Simulation summary

## HgCd2S3 (No. 9)
HSE06+D3 results
calculated VBM–CBM gap: 1.57 eV

## ZnFeRhO4 (No. 74)
DFT-HSE06 results
calculated VBM–CBM gap: 2.31 eV

## MnGe2(101) surface (No. 140)
RPBE results
DFT-RPBE adsorption energy E_ads of H: 0.20 eV
energy of adsorption of OH (GGA-RPBE): 0.03 eV
H adsorption energy minus OH adsorption energy (RPBE): 0.16 eV

## Cr3MnGa2 (No. 99)
DFT-r2SCAN results
volume: 13.9 Å3/atom

## zircon-type ZrSiO4
r2SCAN+rVV10 results
modulus of rigidity: 108 GPa
Young modulus: 280 GPa
expt.: shear modulus = 108.92 GPa (zircon, single crystal, 298 K, Hill average from single-crystal elastic constants, ultrasonic pulse), Young's modulus = 195 GPa (zircon, ceramic, 298 K, monolithic, average of four samples, flexure load-deflection)

## NaCaLuF6 (P3), (11-21) surface
DFT-r2SCAN results
surface energy per unit area: 0.81 J/m2

## 2H-tungsten(IV) sulfide
r2SCAN+D4 results
D_calc: 7.53 g/cc
energy above the convex hull of competing phases: -921 meV per atom
expt.: density = 7.6 g/cm³

## NbNiTe5(010) surface (No. 63), spin-restricted
r2SCAN+rVV10 results
surface energy per unit area: 0.20 J/m2

## CaYIn(11-24) surface (No. 194)
DFT-r2SCAN results
work function: 3.29 eV

## MnCoAl2 (I4/mmm), (112) surface, slab: large
DFT-r2SCAN results
r²SCAN ΔE_ads(Cl): -1.235 eV

## cubic Laves phase lanthanum dialuminide
DFT-r2SCAN results
minimum site-exchange energy of two unlike atoms: 3.50 eV

## Er2Zr3Sn4 (P21/c)
DFT-r2SCAN results
remark: 4f moments left out
net magnetization: 0.00 μ_B/atom